Crystal  System  Theory  Remark  Ir 4f7/2 core-level binding energy relative to E_F (calibrated against one experimental peak) [eV]  ΔE_B(Ir 4f7/2) relative to the substrate line [eV]  Ir 4f7/2 CLS in the initial-state approximation, relative to the substrate peak [eV]  Final-state component of the Ir 4f7/2 CLS (referenced to the substrate line) [eV]
pristine Ir(111)  surface Ir atom (bonded to 9 Ir, and to Ta of the adsorbate; level with the adsorbate-free surface's top heavy atom) beside intact adsorbed TaCl5, coverage 0.98 × 10¹⁴ cm⁻²  r²SCAN ΔSCF on r²SCAN+rVV10 geometries  its lab check passed, but had no case like this  60.47  -0.34  -0.53  0.19